Computed values

zincblende aluminum phosphide, F_P defect, neutral, F relaxed off the site, like an interstitial beside a vacancy, 1e20 defects/cm³ | HSE06 (partly with r2SCAN force constants) + T-matrix and Boltzmann transport (remark: the same calculation in r2SCAN missed its lab check) | average phonon-defect scattering rate at 1 THz due to force-constant changes only: 0.31 ns⁻¹ | average phonon-defect scattering rate at 1.5 THz due to force-constant changes only: 2.1 ns⁻¹ | average phonon-defect scattering rate at 2 THz due to force-constant changes only: 13 ns⁻¹ | average phonon-defect scattering rate at 3 THz due to force-constant changes only: 150 ns⁻¹ | average phonon-defect scattering rate at 4 THz due to force-constant changes only: 98 ns⁻¹ | average phonon-defect scattering rate at 6 THz due to force-constant changes only: 120 ns⁻¹
w-aluminum nitride, Sn_Al defect, charge -1, no free-carrier scattering, 1e20 defects/cm³ | PBEsol (partly with r2SCAN force constants) + T-matrix and Boltzmann transport (remark: the same calculation in r2SCAN missed its lab check on dopants that give free carriers; the defect's scattering is probably a little low) | average phonon-defect scattering rate at 2 THz due to force-constant changes only: 6.1 ns⁻¹ | average phonon-defect scattering rate at 3 THz due to force-constant changes only: 150 ns⁻¹ | average phonon-defect scattering rate at 4 THz due to force-constant changes only: 240 ns⁻¹ | average phonon-defect scattering rate at 6 THz due to force-constant changes only: 92 ns⁻¹ | average phonon-defect scattering rate at 8 THz due to force-constant changes only: 120 ns⁻¹ | average phonon-defect scattering rate at 12 THz due to force-constant changes only: 110 ns⁻¹
indium gallium zinc oxide [No. 160], Er_Ga defect, ordered model, neutral, 1e20 defects/cm³ | r2SCAN + T-matrix and Boltzmann transport (remark: this method missed its lab check; the real, disordered material conducts heat much less well) | average phonon-defect scattering rate at 0.5 THz due to force-constant changes only: 0.0033 ns⁻¹ | average phonon-defect scattering rate at 1 THz due to force-constant changes only: 0.057 ns⁻¹ | average phonon-defect scattering rate at 1.5 THz due to force-constant changes only: 0.35 ns⁻¹ | average phonon-defect scattering rate at 2 THz due to force-constant changes only: 2.3 ns⁻¹ | average phonon-defect scattering rate at 3 THz due to force-constant changes only: 28 ns⁻¹ | average phonon-defect scattering rate at 4 THz due to force-constant changes only: 29 ns⁻¹
wurtzite zinc oxide, Se_O defect, neutral, 1e20 defects/cm³ | r2SCAN + T-matrix and Boltzmann transport (remark: this method missed its lab check; the longest shear waves are probably too slow) | average phonon-defect scattering rate at 0.5 THz due to force-constant changes only: 0.015 ns⁻¹ | average phonon-defect scattering rate at 1 THz due to force-constant changes only: 0.24 ns⁻¹
alpha-Al2O3 [R-3c], Sn on Al's site, charge +1, no free-carrier scattering, 1e20 defects/cm³ | r2SCAN + T-matrix and Boltzmann transport (remark: this method missed its lab check on dopants that give free carriers; the defect's scattering is probably a little low) | average phonon-defect scattering rate at 2 THz due to force-constant changes only: 0.11 ns⁻¹ | average phonon-defect scattering rate at 3 THz due to force-constant changes only: 0.65 ns⁻¹ | average phonon-defect scattering rate at 4 THz due to force-constant changes only: 2.3 ns⁻¹ | average phonon-defect scattering rate at 6 THz due to force-constant changes only: 16 ns⁻¹ | average phonon-defect scattering rate at 8 THz due to force-constant changes only: 54 ns⁻¹ | average phonon-defect scattering rate at 12 THz due to force-constant changes only: 100 ns⁻¹
wurtzite beryllium oxide [No. 186], Ge_Be defect, charge +2, no free-carrier scattering, 1e20 defects/cm³ | HSE06 (partly with r2SCAN force constants) + T-matrix and Boltzmann transport (remark: the same calculation in r2SCAN missed its lab check on dopants that give free carriers; the defect's scattering is probably a little low) | average phonon-defect scattering rate at 3 THz due to force-constant changes only: 0.31 ns⁻¹ | average phonon-defect scattering rate at 4 THz due to force-constant changes only: 1.1 ns⁻¹ | average phonon-defect scattering rate at 6 THz due to force-constant changes only: 6.6 ns⁻¹ | average phonon-defect scattering rate at 8 THz due to force-constant changes only: 30 ns⁻¹ | average phonon-defect scattering rate at 12 THz due to force-constant changes only: 66 ns⁻¹ | average phonon-defect scattering rate at 16 THz due to force-constant changes only: 120 ns⁻¹
zincblende boron nitride, As_i defect, charge +3, no free-carrier scattering, 1e20 defects/cm³ | r2SCAN + T-matrix and Boltzmann transport (remark: this method missed its lab check on dopants that give free carriers; the defect's scattering is probably a little low) | average phonon-defect scattering rate at 3 THz due to force-constant changes only: 1.4 ns⁻¹ | average phonon-defect scattering rate at 4 THz due to force-constant changes only: 5.2 ns⁻¹ | average phonon-defect scattering rate at 6 THz due to force-constant changes only: 42 ns⁻¹ | average phonon-defect scattering rate at 8 THz due to force-constant changes only: 250 ns⁻¹ | average phonon-defect scattering rate at 12 THz due to force-constant changes only: 270 ns⁻¹ | average phonon-defect scattering rate at 16 THz due to force-constant changes only: 160 ns⁻¹
bixbyite indium(III) oxide [No. 206], Y_In defect, C2-symmetric In site, neutral, 1e20 defects/cm³ | PBEsol (partly with r2SCAN force constants) + T-matrix and Boltzmann transport (remark: the same calculation in r2SCAN missed its lab check) | average phonon-defect scattering rate at 0.5 THz due to force-constant changes only: 0.0029 ns⁻¹ | average phonon-defect scattering rate at 1 THz due to force-constant changes only: 0.045 ns⁻¹ | average phonon-defect scattering rate at 1.5 THz due to force-constant changes only: 0.24 ns⁻¹ | average phonon-defect scattering rate at 2 THz due to force-constant changes only: 0.97 ns⁻¹ | average phonon-defect scattering rate at 3 THz due to force-constant changes only: 6.1 ns⁻¹ | average phonon-defect scattering rate at 4 THz due to force-constant changes only: 5.4 ns⁻¹